DFT results

GeP2 (space group Pbam)
functional: r2SCAN
G-modulus: 16 GPa
E: 38 GPa

Zn5Cr2N7 (space group Cc)
functional: r2SCAN
G-modulus: 67 GPa
E: 177 GPa

NiAsO4 (space group P21/c)
functional: r²SCAN+U
G-modulus: 96 GPa
E: 245 GPa

Mn<sub>4</sub>Ni<sub>3</sub>Cu<sub>8</sub>Au (space group P4mm)
functional: r2SCAN
G-modulus: 67 GPa
E: 175 GPa

LiNbFeGa (space group F-43m)
functional: r2SCAN
G-modulus: 85 GPa
E: 208 GPa

Ti<sub>2</sub>RuO<sub>6</sub> (space group P2<sub>1</sub>/c)
functional: r²SCAN+U
G-modulus: 106 GPa
E: 276 GPa

Fe<sub>4</sub>GaAl<sub>3</sub> (space group Im-3m)
functional: PBEsol
G-modulus: 105 GPa
E: 267 GPa

Hf<sub>2</sub>SiAs<sub>3</sub> (space group P-4m2)
functional: r2SCAN
G-modulus: 61 GPa
E: 157 GPa

Ca<sub>2</sub>SnS<sub>4</sub> (space group C2/m)
functional: r²SCAN+rVV10
G-modulus: 19 GPa
E: 50 GPa

magnesium tetraborate (MgB<sub>4</sub>O<sub>7</sub>) (space group Cmcm)
functional: r²SCAN+rVV10
G-modulus: 138 GPa
E: 344 GPa

LiInSe2 (space group Pmc21)
functional: r²SCAN+rVV10
G-modulus: 14 GPa
E: 38 GPa

thulium(II) telluride (TmTe) (space group P6<sub>3</sub>/mmc)
functional: r2SCAN
G-modulus: 32.2 GPa
E: 84 GPa

boron orthophosphate (BPO<sub>4</sub>) (space group P4<sub>2</sub>/m)
functional: r²SCAN+rVV10
G-modulus: 20 GPa
E: 53 GPa

lanthanum trifluoride (LaF<sub>3</sub>) (space group Pnma)
functional: r2SCAN
G-modulus: 43 GPa
E: 112 GPa
experiment: LaF3 (P-3c1): shear modulus 46 GPa, Young's modulus 120 GPa

PtAlO<sub>2</sub> (space group R-3m)
functional: r2SCAN
G-modulus: 123 GPa
E: 315 GPa

Mn22SnB6 (space group Fm-3m)
functional: r2SCAN
G-modulus: 107 GPa
E: 244 GPa